Ni2Pd2Cu [I4/mmm], double counting: fixed, bands: pbesol, kelvin: 600 | PBEsol+DMFT at 600 K with a fixed double counting, paramagnetic | paramagnet's gap by DMFT 0.0 eV | mass enhancement by DMFT 2.17 | electronic heat capacity coefficient γ by DMFT, per formula unit 66.5 mJ/(mol K²) | paramagnet's largest lasting local moment along one axis by DMFT 0.48 μB | largest instantaneous local moment along one axis by DMFT 1.06 μB
V6SbP [F4_132, no. 210], double counting: fixed, bands: pbesol, kelvin: 600 | PBEsol+DMFT at 600 K with a fixed double counting, paramagnetic | paramagnet's gap by DMFT 0.0 eV | mass enhancement by DMFT 1.20 | electronic heat capacity coefficient γ by DMFT, per formula unit 7.7 mJ/(mol K²) | paramagnet's largest lasting local moment along one axis by DMFT 0.10 μB | largest instantaneous local moment along one axis by DMFT 1.86 μB